rhombohedral Pt3Ni [#166], (11-20) surface, 5.4 Å thick / MEAM (force field) / specific surface energy 2.14 J m⁻²
triclinic Cu3Nb2O8 [#2], (010) surface, 9.6 Å thick / PET-OMat-S (machine-learned potential) (remark: not the ground state) / specific surface energy 1.81 J m⁻²
triclinic Pd5Au4Ag2 [#2], (100) surface, 14.3 Å thick / HSE (remark: doubtful: it includes the strain energy of another functional's geometry) / specific surface energy 1.41 J m⁻²
tetragonal Nb2TiMoC4 [#119], (100) surface, 11.0 Å thick / GGA-PBEsol / specific surface energy 1.61 J m⁻²
FeNi5 [P4/mmm], (101) surface, 11.9 Å film / PET-OMat-S (machine-learned potential) / specific surface energy 2.37 J m⁻²
Fe3Al2B2 [Cmmm], (110) surface, 8.5 Å film / r²SCAN (remark: doubtful: it includes the strain energy of another functional's geometry) / specific surface energy 2.74 J m⁻²
monoclinic MgPt2Si2 [#12], (010) surface, 10.3 Å thick / MACE-MPA-0 (machine-learned potential) / specific surface energy 1.66 J m⁻²
InAl2P3 [Cc], (010) surface, 11.9 Å film / HSE / specific surface energy 0.84 J m⁻²
orthorhombic Hf4RhPd [#65], (100) surface, 9.2 Å thick / GGA-PBEsol / specific surface energy 2.01 J m⁻²
BaAgSi [Immm], (100) surface, 6.7 Å film / HSE (remark: doubtful: it includes the strain energy of another functional's geometry) / specific surface energy 0.70 J m⁻²
monoclinic W5Mo [#12], (100) surface, 14.2 Å thick / GGA-PBEsol (remark: doubtful: this method may have relaxed the cell to another structure than the given one) / specific surface energy 4.34 J m⁻²
orthorhombic Ni5As2 [#72], (010) surface, 11.2 Å thick / GGA-PBEsol / specific surface energy 1.78 J m⁻²
LaFeF6 [Fm-3m], (001) surface, 4.3 Å film / PBEsol+U+SOC (remark: doubtful: it includes the strain energy of another functional's geometry) / specific surface energy 0.59 J m⁻²
monoclinic Li2PbGeS3Se [#8], (010) surface, 13.8 Å thick / GGA-PBEsol / specific surface energy 0.38 J m⁻²
orthorhombic HfZrSn [#62], (010) surface, 9.6 Å thick / MACE-MPA-0 (machine-learned potential) / specific surface energy 1.39 J m⁻²
orthorhombic MoRh2 [#62], (100) surface, 7.1 Å thick / GGA-PBEsol / specific surface energy 2.98 J m⁻²
monoclinic CaLa2ZrO6 [#14], (010) surface, 6.0 Å thick / MACE-MPA-0 (machine-learned potential) / specific surface energy 0.88 J m⁻²
triclinic Cd2CuP2O8 [#2], (001) surface, 6.5 Å thick / TM (remark: doubtful: it includes the strain energy of another functional's geometry) / specific surface energy 0.47 J m⁻²
pyrite-type MgTe2 [Pa-3], (110) surface, 12.4 Å film / WC (remark: doubtful: it includes the strain energy of another functional's geometry) / specific surface energy 0.51 J m⁻²
monoclinic ordered In0.5GaAl0.5O3 [#15], (100) surface, 9.3 Å thick / r²SCAN / specific surface energy 1.22 J m⁻²
tetragonal TiRu2Pt2Al3 [#99], (110) surface, 8.7 Å thick / HSE (remark: doubtful: it includes the strain energy of another functional's geometry) / specific surface energy 1.93 J m⁻²
hexagonal SrO [#194], (10-11) surface, 11.9 Å thick / PET-OMAD-S (machine-learned potential) / specific surface energy 1.02 J m⁻²
orthorhombic ordered In0.2Al0.8As0.6Sb0.4 [#44], (100) surface, 8.4 Å thick / MACE-MPA-0 (machine-learned potential) / specific surface energy 0.51 J m⁻²
monoclinic Ir7Rh3 [#12], (100) surface, 13.5 Å thick / r²SCAN / specific surface energy 2.92 J m⁻²
cubic Ba2ZnIn [#225], (110) surface, 11.6 Å thick / AM05 (remark: doubtful: it includes the strain energy of another functional's geometry) / specific surface energy 0.61 J m⁻²
tetragonal Pd4AuCu [#123], (110) surface, 11.7 Å thick / PET-OMat-S (machine-learned potential) / specific surface energy 1.44 J m⁻²
tetragonal Sr2CoWO6, (100) surface, 11.0 Å thick / r²SCAN (remark: not the ground state) / specific surface energy 1.21 J m⁻²
tetragonal MoFeRhNi [#119], (100) surface, 5.5 Å thick / r²SCAN (remark: doubtful: it includes the strain energy of another functional's geometry) / specific surface energy 2.74 J m⁻²
monoclinic BiTeS [#12], (010) surface, 6.4 Å thick / HSE (remark: doubtful: it includes the strain energy of another functional's geometry) / specific surface energy 0.37 J m⁻²
orthorhombic Cs2Ni3S4 [#69], (110) surface, 7.6 Å thick / GGA-PBEsol / specific surface energy 0.81 J m⁻²
cubic MgYNiCu [#216], (110) surface, 9.2 Å thick / GGA-PBEsol / specific surface energy 1.13 J m⁻²
η-Mn3N2 [#139], (110) surface, 7.9 Å thick / SevenNet-0 (machine-learned potential) (remark: not the ground state) / specific surface energy 0.80 J m⁻²